According to ωB97M-V//ωB97X-D3(BJ), gaseous HfI⁻ (anion of: hafnium monoiodide) has a GS spin multiplicity of 3.
According to LAK ΔSCF on r²SCAN geometries, a metal with a share of the trapped electrons at an O vacancy holding one H (charge -1; with two electrons trapped on metals) in a-Ga-Zn-O (cation ratio Ga:Zn = 1:2) (remark: not checked against measurements; a learned potential made the glass; without the cell's charged background, about 0.2 eV higher per unit of positive charge; some sites may ionize in a larger cell; some sites include a lasting rearrangement of the glass; most sites are probably less stable than at charge +1) has a Zn 2p core-level shift (CLS) averaged over 6 Zn sites and referenced to the mean Zn binding energy in the defect-free film of -0.13 eV, a minimum Zn 2p core-level binding-energy shift over 6 Zn sites (relative to the Zn mean in the defect-free film) of -0.69 eV and an E_b(Zn 2p, highest of 6 Zn sites) − E_b(Zn 2p, defect-free film mean) of 0.52 eV.
At the r²SCAN with a full core hole level, an O atom (neighbours Zn at 1.88 Å (which has 4 O), Zn at 2.07 Å (5 O), Zn at 2.14 Å (4 O), In at 2.22 Å (5 O)) in a-In-Zn-O (cation ratio In:Zn = 1:3) (undefected host, quenched structure no. 1, broadening width 1 eV, energies corrected to reproduce the experimental peak in ZnO) (remark: not checked against measurements; a learned potential made the glass) shows an O K-edge absorption cross section at the 1st of 2 peaks of 0.91 Mb and a X-ray absorption cross-section σ at the 2nd of 2 O K-edge peaks of 0.66 Mb.
According to hybrid DFT (HSE06), a N3≡Ga• dangling bond near the HfO2/GaN(0001) interface (in the GaN, 0.7 Å away from interface 1 with HfO2, gallium face (0001)) (remark: one site in one model; this method failed its lab check on Si and SiC) has a trap energy E_T − E_V for the +1/0 transition, with respect to the GaN valence band of 2.88 eV, a thermodynamic transition level (+1/0), energy below the conduction band edge of GaN of 0.33 eV, a thermodynamic transition level ε(+1/0) relative to the valence band maximum of amorphous HfO2 of 3.93 eV and a thermodynamic transition level (+1/0), energy below the conduction band minimum of amorphous HfO2 of 1.62 eV.
According to r²SCAN + SOC + Boltzmann transport with a constant mean free path, monoclinic In9Ni13 (space group C2/m, monoclinic) (r²SCAN geometry, b < c < a setting) (remark: not checked against measurements) has an orbital MR (B ⊥ I, Bλ = 100 T nm, three-axis average) of 3.7 %, an orbital MR (B ⊥ I, Bλ = 1000 T nm, three-axis average) of 76 %, a longitudinal orbital magnetoresistance Δρ/ρ at Bℓ = 100 T nm, averaged over three axes of 2.0 % and a longitudinal orbital magnetoresistance Δρ/ρ at Bℓ = 1000 T nm, averaged over three axes of 31 %.
At the rev-vdW-DF2//r²SCAN+rVV10 level, trimethylamine adsorbed on a-SiO2 with an OH site density of 4.1 sites/nm² (slab cell with a surface area of 1.45 nm²) (remark: not checked against measurements; one patch of a glass that a learned potential made; the slab has a lower form) shows an adsorption energy for molecular (undissociated) adsorption, negative if favourable of -1.01 eV.
According to DFT (r2SCAN), an In atom (bonded to 4 O; 3.84 Å from the defect) at an O vacancy (charge 0; the missing O was bonded to 3 In; nearest metals In at 1.7 Å, In at 2.0 Å, In at 2.6 Å, In at 3.8 Å and In at 3.8 Å) in In2O3 in the amorphous phase (remark: such values missed their lab check, which had only other elements; a learned potential made the glass; it may ionize in a larger cell) has a ¹¹⁵In nuclear quadrupole coupling constant (C_Q) of -183 MHz and a quadrupolar asymmetry of 0.18.
At the PBE0-D3(BJ)//ωB97X-D3(BJ) level, the gas-phase dissociative ionization e⁻ + Al(iBu)3 → Al(iBu)2 + iBu⁺ (rearranged) + 2 e⁻ (remark: not checked against measurements) shows a thermodynamic threshold energy at 0 K of 9.65 eV.
At the HSE06-D3(BJ)//r²SCAN+rVV10 level, the reaction Al* + F* + Si(CH3)3(OCH3)(g) → Al(OCH3)* + SiF(CH3)3(g) at a top Al atom (originally bonded to 2 O and 2 F) on non-crystalline Al2O3 with 7.2 F atoms per square nanometre (A = 1.11 nm² per surface cell) (remark: not checked against measurements; one patch of a glass that a learned potential made; the surface is metastable, as it has a lower form) shows an energy change on ligand uptake of -0.49 eV.
According to scalar-relativistic PBE0, a neutral S atom interacting with a neutral V atom in vacuum (lowest electronic state found, unrestricted calculation) (remark: unlike r2SCAN's) has a number of unpaired electrons (n_α − n_β) at r = 0.2 Å of 1, a number of unpaired electrons (n_α − n_β) at r = 1.1 Å of 3, a number of unpaired electrons (n_α − n_β) at r = 1.3 Å of 1 and a number of unpaired electrons (n_α − n_β) at r = 1.4 Å of 1.
At the transition-state theory on rev-vdW-DF2//r²SCAN+rVV10 level, the ligand transfer F* + SiHCl(CH3)2 → Cl* + SiHF(CH3)2, which hands Cl to a top La atom (originally bonded to 9 F) on (0001) surface of LaF3 (A = 1.33 nm² per surface cell) (remark: r2SCAN+rVV10 missed its lab check on barriers) shows a log10 of the gas-surface reaction rate per open site in s⁻¹ at 1 Torr and 150 °C, gas phase as the initial state of -2.6, a log10 of the gas-surface reaction rate per open site in s⁻¹ at 1 Torr and 250 °C, gas phase as the initial state of -2.1, a log10 of the gas-surface reaction rate per open site in s⁻¹ at 1 Torr and 350 °C, gas phase as the initial state of -1.8, a lg(k/s⁻¹) at 150 °C, reactant already adsorbed of 4.6, a lg(k/s⁻¹) at 250 °C, reactant already adsorbed of 6.0 and a lg(k/s⁻¹) at 350 °C, reactant already adsorbed of 6.9.
At the r²SCAN+rVV10 level, one Ga atom on free-standing monolayer h-BN with a single B vacancy whose 3 rim atoms are replaced by O (remark: this method missed its lab check) shows a maximum binding energy over all sites, relative to the free atom (positive = bound) of 0.47 eV, an energy of the transition state for crossing the sheet, with the free atom as zero of 2.68 eV, an energy at the most stable site relative to bulk Ga of 2.56 eV, a saddle-point energy for Ga permeation through the sheet, relative to bulk Ga of 5.71 eV, an energy at the most stable site relative to an adatom on the pristine sheet of -0.15 eV and a transition-state energy of through-layer migration, adatom on the pristine layer as reference of 3.01 eV.